Simulation summary

| Crystal | Case | Functional | Remark | Electric quadrupole coupling constant C_Q of the O-17 nucleus [MHz] | Asymmetry parameter of the nuclear quadrupole interaction |
|---|---|---|---|---|---|
| a-InGaZnO₄ model prepared by cooling at 3 K/ps | O atom (bonded to 1 In and 2 Ga; 3.15 Å from the defect) at an O vacancy (charge 0; the missing O was bonded to 1 In and 2 Ga; nearest metals Ga at 1.5 Å, Ga at 1.7 Å, In at 2.4 Å, In at 3.2 Å and Ga at 3.6 Å) | r2SCAN meta-GGA | such values missed their lab check; a learned potential made the glass | 6.18 | 0.15 |